Simulation summary

DFT-HSE06 gives a substitutional antimony impurity at the nitrogen site in wurtzite AlN in P6_3mc (charge -1, spin 1/2, about Cs symmetry, nucleus: Al with 4 N at 1.86 to 1.93 Å and 1 Al at 2.63 Å, 2.63 Å from the atom with the most spin, mean of 2 alike) (remark: the isotropic part lacks core polarization) a principal ²⁷Al hyperfine coupling of smallest magnitude of 0.23 MHz, a ²⁷Al principal hyperfine constant A_ii (middle in magnitude) of 0.30 MHz and an aluminum-27 A-tensor principal value with the largest magnitude of 26.2 MHz.